Calculated properties

Within HISS, W on Ga's site with added H near the interface of amorphous Al2O3 on β-Ga2O3(-201) (0.3 Å into the β-Ga2O3 from interface 1) (remark: one site in one model; includes a wider rearrangement of the stack; its depth differs with its charge; not checked against measurements) is found to have a charge transition level (CTL) -2/-3 with the β-Ga2O3 VBM set to zero of 5.15 eV.
Within TASK, a vacant oxygen site near the boundary between amorphous SiO2 and the (-201) face of β-phase Ga2O3 (0.9 Å into the β-Ga2O3 from interface 2, at a site bonded to 3 Ga) (remark: one site in one model; a metastable level in HSE06; the same calculation in HSE06 missed its lab check) is found to have a charge transition level (CTL) +1/0 with the β-Ga2O3 VBM set to zero of 1.26 eV.